Calculations on the gas-phase reaction Hf(tBu)(OMe)3 → HfH(OMe)3 + Me2C=CH2 with ωB97M-V//PBE0-D3(BJ) (remark: not checked against measurements) yield a ΔH‡ (298 K), one step of 150.6 kJ mol⁻¹, a ΔG‡ (298 K, 1 bar), one step of 151 kJ mol⁻¹, a ΔG‡ (500 K, 1 bar), one step of 151 kJ mol⁻¹ and a ΔG‡ (700 K, 1 bar), one step of 151 kJ mol⁻¹. Calculations on the gas-phase reaction Al(acac)(CH3)2 → Al(CH3C(O)CHC(CH2)O)(CH3) + CH4 (acac: acetylacetonate) with PBE0-D3(BJ) (remark: the same calculation in ωB97M-V missed its lab check on main-group barriers) yield an enthalpy of activation at 298 K for a single step of 211.1 kJ mol⁻¹ and an activation entropy at 298 K and 1 bar (one step) of -23 J/(mol K). Calculations on the gas-phase reaction Te(NEtMe)2 → Te(NHMe)(NEtMe) + C2H4 with r2SCAN-D4//PBE0-D3(BJ) (remark: not checked against measurements) yield a ΔH‡ (298 K), one step of 234.9 kJ mol⁻¹. With r2SCAN-D4//ωB97X-D3(BJ), we obtain for gas-phase silyl group transfer between TaBr5 and SiH2Cl2 producing Ta(SiHCl2)Br4 and HBr (remark: not checked against measurements) an enthalpy barrier at 298 K with respect to the free reactants on the singlet potential energy surface of 133.9 kJ mol⁻¹.